DFT results

Task: estimate the HSE06+D3 result for In2S2Se [R-3m].
Answer: theoretical density 5.247 g/cm3, average nearest-neighbour interatomic distance 2.595 Å, lattice constant a 3.847 Å, cell length c 27.61 Å and average distance from the In site to its 6 nearest neighbors 2.714 Å

Q: What does DFT-HSE06 give for HfZrGe2O8 [Cm]?
A: The theoretical density is 6.171 g/cm3, the average nearest-neighbour interatomic distance is 1.909 Å, the lattice constant a is 10.74 Å, the b-axis lattice constant is 3.827 Å, the cell length c is 7.605 Å and the β (conventional cell) is 110.8 deg.

Task: estimate the DFT-r2SCAN result for MgCd5Se6 [P3m1].
Answer: theoretical density 5.158 g/cm3, average nearest-neighbour interatomic distance 2.635 Å, lattice constant a 4.321 Å, cell length c 21.11 Å and average distance from the Se site to its 4 nearest neighbors 2.644 Å

Q: What does r2SCAN+D3(BJ) give for InSc3SeTe5 [R3m]?
A: The theoretical density is 5.482 g/cm3, the average nearest-neighbour interatomic distance is 2.852 Å, the lattice constant a is 4.101 Å, the cell length c is 60.32 Å and the average distance from the Sc site to its 6 nearest neighbors is 2.908 Å.

Q: What does DFT-r2SCAN give for CaAuB [P-6m2]?
A: The theoretical density is 7.558 g/cm3, the average nearest-neighbour interatomic distance is 2.502 Å, the lattice constant a is 3.833 Å, the cell length c is 4.279 Å and the average distance from the Au site to its 3 nearest neighbors is 2.213 Å.

Q: What does DFT-PBEsol give for Lu2CuO4 [Cmce]?
A: The theoretical density is 9.786 g/cm3, the average nearest-neighbour interatomic distance is 2.003 Å, the lattice constant a is 4.991 Å, the b-axis lattice constant is 11.84 Å, the cell length c is 5.485 Å and the average distance from the Lu site to its 8 nearest neighbors is 2.447 Å.

Q: What does DFT-PBEsol give for InAlSTe [Pm]?
A: The theoretical density is 4.913 g/cm3, the average nearest-neighbour interatomic distance is 2.546 Å, the lattice constant a is 4.682 Å, the b-axis lattice constant is 4.040 Å, the cell length c is 10.77 Å and the β (conventional cell) is 90.83 deg.

Task: estimate the DFT-r2SCAN result for ScO2 [Immm].
Answer: theoretical density 3.872 g/cm3, average nearest-neighbour interatomic distance 1.864 Å, lattice constant a 3.175 Å, b-axis lattice constant 4.075 Å, cell length c 10.20 Å and average distance from the Sc site to its 8 nearest neighbors 2.226 Å

Q: What does DFT-r2SCAN give for V6CuAu [Pm-3]?
A: The theoretical density is 8.677 g/cm3, the average nearest-neighbour interatomic distance is 2.407 Å, the lattice constant a is 4.767 Å and the average distance from the Cu site to its 12 nearest neighbors is 2.651 Å.

Q: What does DFT-r2SCAN give for Sc4Cu3 [R-3m]?
A: The theoretical density is 4.698 g/cm3, the average nearest-neighbour interatomic distance is 2.751 Å, the lattice constant a is 4.550 Å, the cell length c is 21.91 Å and the average distance from the Cu site to its 8 nearest neighbors is 2.785 Å.

Q: What does DFT-PBEsol give for orthorhombic Cu2GeSe3 [Imm2]?
A: The theoretical density is 5.696 g/cm3, the average nearest-neighbour interatomic distance is 2.374 Å, the lattice constant a is 3.977 Å, the b-axis lattice constant is 11.67 Å, the cell length c is 5.487 Å and the average distance from the Se site to its 4 nearest neighbors is 2.399 Å.
When it is measured, the density is 5.57 g/cm³ and a = 5.589, c = 5.485 Å (298 K, on the paper's own axes).

Q: What does DFT-r2SCAN give for ordered In0.75Al0.25As [P3m1]?
A: The theoretical density is 5.157 g/cm3, the average nearest-neighbour interatomic distance is 2.570 Å, the lattice constant a is 4.231 Å, the cell length c is 13.94 Å and the average distance from the As site to its 4 nearest neighbors is 2.600 Å.